Simulation summary

An O atom (bonded to 2 In and 2 Zn; to 2 In and 1 Zn without the defect; 2.40 Å from the defect) at interstitial H (charge -1; as H on metal; nearest metals Zn at 1.7 Å, Zn at 1.8 Å, In at 2.2 Å, Zn at 2.5 Å and In at 3.2 Å) in InGaZnO4 in the amorphous state was studied in HSE06 on r2SCAN geometries (remark: such values missed their lab check; a learned potential made the glass; usually not the lowest form at this charge), where its ¹⁷O C_Q equals -4.26 MHz.